{"compound": "CuAl₂/CdZnTe₂ (001) Schottky contact", "method": "r2SCAN with HSE06 band edges", "remark": "this method failed its lab check", "electron barrier height [eV]": 0.22, "hole barrier height [eV]": 1.25}
{"compound": "Pm-3m BaZrO3(100) on I4/mmm WSi2(101)", "method": "r2SCAN+rVV10", "remark": "it rests on a soft mode; this method missed its lab check", "total (electronic + ionic) out-of-plane dielectric constant of the film": 48.4}
{"compound": "junction between AlAs and Al₀.₈₁₂₅Ga₀.₁₈₇₅As, strained to GaAs (001)", "method": "HSE06+SOC", "ΔEc (Al₀.₈₁₂₅Ga₀.₁₈₇₅As relative to AlAs) [eV]": 0.108, "ΔEv (AlAs relative to Al₀.₈₁₂₅Ga₀.₁₈₇₅As) [eV]": -0.112, "calculated Eg(AlAs) [eV]": 1.971, "calculated Eg(Al₀.₈₁₂₅Ga₀.₁₈₇₅As) [eV]": 1.967}
{"compound": "Cu (111) deposited on N-terminated ε-TaN-type TaN (112̄1)", "method": "r2SCAN+rVV10", "separation work [J/m^2]": 2.41, "effective work of adhesion min(W_sep, 2γ_metal) [J/m^2]": 2.41, "Young–Dupré contact angle [deg]": 73, "interface spacing [Å]": 1.23}
{"compound": "Al0.9375Ga0.0625P0.25Sb0.75/Hg0.3125Zn0.3125Mg0.375Se on InP(110)", "method": "HSE06+SOC", "ΔEv (Al₀.₉₃₇₅Ga₀.₀₆₂₅P₀.₂₅Sb₀.₇₅ relative to Hg₀.₃₁₂₅Zn₀.₃₁₂₅Mg₀.₃₇₅Se) [eV]": 1.118, "calculated Eg(Al₀.₉₃₇₅Ga₀.₀₆₂₅P₀.₂₅Sb₀.₇₅) [eV]": 1.134, "calculated Eg(Hg₀.₃₁₂₅Zn₀.₃₁₂₅Mg₀.₃₇₅Se) [eV]": 1.673}
{"compound": "TiN (001) deposited on BaWO₄ (101)", "method": "r2SCAN+rVV10 with HSE06 band edges", "electron barrier height [eV]": 1.33}
{"compound": "VP/ZnO (0001) Schottky contact", "method": "DFT-r2SCAN", "interfacial energy [J/m^2]": -0.37}
{"compound": "F-43m CuBr(110) on F-43m BeTe(110)", "method": "r2SCAN+rVV10 with HSE06 band edges", "remark": "not checked against measurements", "ΔEv (CuBr relative to BeTe) [eV]": -0.64, "ΔEc (CuBr relative to BeTe) [eV]": -0.84}
{"compound": "Pnma Ni₂Ge (101)/Ibam Ti₆Ge₅ (011) interface", "method": "r2SCAN+rVV10", "ideal work of separation (W_sep) [J/m^2]": 4.01, "smallest cross-interface atomic separation [Å]": 2.26, "work function difference (Ni₂Ge minus Ti₆Ge₅) [eV]": 0.97}
{"compound": "MgTe/CdSe0.5625Te0.4375 on CdSe0.5625Te0.4375(001)", "method": "HSE06+SOC", "ΔEc (CdSe₀.₅₆₂₅Te₀.₄₃₇₅ relative to MgTe) [eV]": -1.560, "ΔEv (MgTe relative to CdSe₀.₅₆₂₅Te₀.₄₃₇₅) [eV]": -0.290, "calculated Eg(MgTe) [eV]": 3.021, "calculated Eg(CdSe₀.₅₆₂₅Te₀.₄₃₇₅) [eV]": 1.172}
{"compound": "amorphous Hf0.8Mg0.2O1.8 on 4H-SiC", "method": "DFT-r2SCAN", "remark": "a learned potential made the glass", "insulator mass density ρ [g/cm³]": 8.253, "high-frequency dielectric constant of the insulator": 3.931}
{"compound": "NbTe₂/Si (111) Schottky contact", "method": "r2SCAN with HSE06 band edges", "remark": "this method failed its lab check", "electron barrier height [eV]": 0.11, "hole barrier height [eV]": 1.01}
{"compound": "PdH/β-Ga₂O₃ (001) Schottky contact", "method": "r2SCAN with HSE06 band edges", "remark": "this method failed its lab check", "electron barrier height [eV]": 0.73, "hole barrier height [eV]": 3.46}
{"compound": "Fm3̄m Be₂C (111)/F4̄3m InP (111)B interface", "method": "r2SCAN+rVV10", "ideal work of separation (W_sep) [J/m^2]": 0.84, "smallest cross-interface atomic separation [Å]": 1.92, "interface dipole Δ [eV]": -1.72}
{"compound": "RuAl(110) on Pt2Si(101) (ThH2 structure)", "method": "r2SCAN+rVV10", "remark": "this method failed its lab check", "separation work [J/m^2]": 3.29, "effective work of adhesion min(W_sep, 2γ_metal) [J/m^2]": 3.29, "Young–Dupré contact angle [deg]": 77}
{"compound": "ScZn/GaN (0001) Schottky contact", "method": "DFT-r2SCAN", "interfacial energy [J/m^2]": -0.15}